We ran r²SCAN-D4//ωB97X-D3(BJ) on the gas-phase dissociation ZrMeCl → ZrMe + Cl (remark: not checked against measurements; a ground state's spin is unsure) and found that its ΔE_diss(0 K) is 5.33 eV.
When the reaction GeCl2(OH)(g) → GeCl(OH)(g) + Cl(g) is calculated with r²SCAN-D4//ωB97X-D3(BJ) (remark: not checked against measurements), the ΔE_diss(0 K) is 2.03 eV.
We ran B2GP-PLYP-D3(BJ)//ωB97X-D3(BJ) on the reaction TiCl4(OH2)(g) → TiCl3(OH2)(g) + Cl(g) (remark: not checked against measurements) and found that its ΔE_diss(0 K) is 3.41 eV.
We ran ωB97M-V//ωB97X-D3(BJ) on the gas-phase dissociation ZnEt(vinyl) → Zn(vinyl) + C2H5 (remark: not checked against measurements) and found that its ΔE_diss(0 K) is 2.91 eV.
When gas-phase CF3CH2OCF2CHF2 fragmentation yielding CF3CH2OCF2 and CHF2 (parent molecule: 1,1,2,2-tetrafluoroethyl 2,2,2-trifluoroethyl ether) is calculated with B2GP-PLYP-D3(BJ)//ωB97X-D3(BJ) (remark: not checked against measurements), the ΔE_diss(0 K) is 3.89 eV.
We ran ωB97M-V//ωB97X-D3(BJ) on the gas-phase dissociation NbS → Nb + S (remark: not checked against measurements) and found that its ΔE_diss(0 K) is 5.17 eV.
When the gas-phase dimer dissociation [GaBr3]2 → 2 GaBr3 is calculated with PBE0-D3(BJ)//ωB97X-D3(BJ) (remark: not checked against measurements), the ΔE_diss(0 K) is 0.96 eV.
We ran B2GP-PLYP-D3(BJ)//ωB97X-D3(BJ) on the gas-phase dissociation Mn(MeCp)(CO)2 → Mn(MeCp)(CO) + CO (remark: not checked against measurements; a ground state's spin is unsure; spin-contaminated) and found that its ΔE_diss(0 K) is 1.74 eV.
When the reaction SeF2(g) → SeF(g) + F(g) is calculated with PBE0-D3(BJ)//ωB97X-D3(BJ) (remark: not checked against measurements), the ΔE_diss(0 K) is 3.47 eV.
When the gas-phase dissociation InMe2(O2CH) → InMe2 + O2CH is calculated with ωB97M-V//ωB97X-D3(BJ) (remark: not checked against measurements), the ΔE_diss(0 K) is 4.74 eV.
When the gas-phase dissociation ZnH(SMe) → ZnH + SMe is calculated with CCSD(T)//ωB97X-D3(BJ) (remark: not checked against measurements), the ΔE_diss(0 K) is 3.46 eV.
When the gas-phase dissociation AlMe(NH2) → Al(NH2) + CH3 is calculated with PBE0-D3(BJ)//ωB97X-D3(BJ) (remark: not checked against measurements), the ΔE_diss(0 K) is 1.76 eV.
We ran PBE0-D3(BJ)//ωB97X-D3(BJ) on the gas-phase dissociation EtC≡CEt → CH3CH2CC + C2H5 (parent molecule: 3-hexyne) (remark: not checked against measurements) and found that its ΔE_diss(0 K) is 5.29 eV.
We ran PBE0-D3(BJ)//ωB97X-D3(BJ) on the gas-phase dissociation SiHMe2Cl → SiMe2Cl + H (remark: not checked against measurements) and found that its ΔE_diss(0 K) is 3.76 eV.
We ran B2GP-PLYP-D3(BJ)//ωB97X-D3(BJ) on the gas-phase dissociation MgCp2 → MgCp + Cp (remark: not checked against measurements) and found that its ΔE_diss(0 K) is 3.48 eV.
We ran PBE0-D3(BJ)//ωB97X-D3(BJ) on the reaction ZrCl4(NH3)(g) → ZrCl3(NH3)(g) + Cl(g) (remark: not checked against measurements) and found that its ΔE_diss(0 K) is 4.73 eV.